Task: estimate the PBE0-D3(BJ)//ωB97X-D3(BJ) result for the gas-phase ion-pair formation e⁻ + Co(EtCp)(OH) → Co(EtCp)⁺ + OH⁻ + e⁻ (remark: not checked against measurements).
Answer: E$_{th}$ (thermochemical, 0 K) 9.03 eV

Task: estimate the ωB97M-V//ωB97X-D3(BJ) result for the gas-phase dissociative ionization e⁻ + La(NMe2)2(OH) → La(NMe2)(OH) + NMe2⁺ (rearranged) + 2 e⁻ (remark: not checked against measurements).
Answer: E$_{th}$ (thermochemical, 0 K) 9.16 eV

Task: estimate the CCSD(T)//ωB97X-D3(BJ) result for the gas-phase dissociative ionization e⁻ + AsMe2(tBu) → AsMe(tBu)⁺ + CH3 + 2 e⁻ (remark: not checked against measurements).
Answer: E$_{th}$ (thermochemical, 0 K) 10.16 eV

Q: What does r2SCAN-D4//ωB97X-D3(BJ) give for the gas-phase ion-pair formation e⁻ + Se(NH2)(OtBu) → Se(NH2)⁻ + OtBu⁺ (rearranged) + e⁻ (remark: not checked against measurements)?
A: The E$_{th}$ (thermochemical, 0 K) is 6.77 eV.

Task: estimate the B2GP-PLYP-D3(BJ)//ωB97X-D3(BJ) result for the gas-phase dissociative electron attachment e⁻ + Zr(tBu)(OMe)3 → Zr(OMe)3⁻ + tBu (remark: not checked against measurements).
Answer: E$_{th}$ (thermochemical, 0 K) 2.36 eV

Q: What does CCSD(T)//ωB97X-D3(BJ) give for the gas-phase dissociative ionization e⁻ + GaMe(NHtBu) → Ga(NHtBu) + CH3⁺ + 2 e⁻ (remark: not checked against measurements)?
A: The E$_{th}$ (thermochemical, 0 K) is 10.90 eV.

Task: estimate the B2GP-PLYP-D3(BJ)//ωB97X-D3(BJ) result for the gas-phase dissociative electron attachment e⁻ + BMe3(SMe2) → BMe2(SMe2)⁻ (as loosely held pieces) + CH3 (remark: not checked against measurements).
Answer: E$_{th}$ (thermochemical, 0 K) 2.65 eV

Q: What does ωB97M-V//ωB97X-D3(BJ) give for the gas-phase dissociative electron attachment e⁻ + SeCl(OtBu) → SeCl⁻ + OtBu (remark: not checked against measurements)?
A: The E$_{th}$ (thermochemical, 0 K) is -0.03 eV.

Task: estimate the B2GP-PLYP-D3(BJ)//ωB97X-D3(BJ) result for the gas-phase dissociative electron attachment e⁻ + Te(NEt2)(OH) → Te(NEt2)⁻ + OH (remark: not checked against measurements).
Answer: E$_{th}$ (thermochemical, 0 K) 1.08 eV

Task: estimate the ωB97M-V//ωB97X-D3(BJ) result for the gas-phase dissociative ionization e⁻ + Co(acac)(C4H6) → Co(C4H6) + acac⁺ (rearranged) + 2 e⁻ (acac: acetylacetonato, ligand: butadiene) (remark: not checked against measurements; spin-contaminated; a ground state's spin is unsure).
Answer: E$_{th}$ (thermochemical, 0 K) 12.73 eV

Q: What does ωB97M-V//ωB97X-D3(BJ) give for the gas-phase dissociative electron attachment e⁻ + SeMe(NEt2) → SeMe⁻ + NEt2 (remark: not checked against measurements)?
A: The E$_{th}$ (thermochemical, 0 K) is 0.30 eV.

Task: estimate the B2GP-PLYP-D3(BJ)//ωB97X-D3(BJ) result for the gas-phase dissociative ionization e⁻ + NMe3 → NMe2⁺ (rearranged) + CH3 + 2 e⁻ (parent molecule: trimethylamine) (remark: this method's mean absolute error is over its lab check's limit).
Answer: E$_{th}$ (thermochemical, 0 K) 8.93 eV

Task: estimate the r2SCAN-D4//ωB97X-D3(BJ) result for the gas-phase ion-pair formation e⁻ + ZrF(NMe2)2 → ZrF(NMe2)⁻ + NMe2⁺ (rearranged) + e⁻ (remark: not checked against measurements).
Answer: E$_{th}$ (thermochemical, 0 K) 9.29 eV

Task: estimate the ωB97M-V//ωB97X-D3(BJ) result for the reaction Cr(CO)$_4$(OH$_2$)(g) + e⁻ → Cr(CO)$_3$(OH$_2$)⁻(g) + CO(g) (remark: not checked against measurements; the double hybrid and the other functionals disagree; a ground state's spin is unsure).
Answer: E$_{th}$ (thermochemical, 0 K) 0.82 eV

Q: What does r2SCAN-D4//ωB97X-D3(BJ) give for the gas-phase dissociative ionization e⁻ + Ni(OH)(dmap) → Ni(dmap)⁺ + OH + 2 e⁻ (dmap: 1-dimethylamino-2-propoxo) (remark: not checked against measurements)?
A: The E$_{th}$ (thermochemical, 0 K) is 10.50 eV.

Task: estimate the r2SCAN-D4//ωB97X-D3(BJ) result for the gas-phase dissociative electron attachment e⁻ + MnCp(CO)2(N2) → Mn(CO)2(N2)⁻ + Cp (remark: not checked against measurements; the double hybrid and the other functionals disagree; a ground state's spin is unsure).
Answer: E$_{th}$ (thermochemical, 0 K) 3.22 eV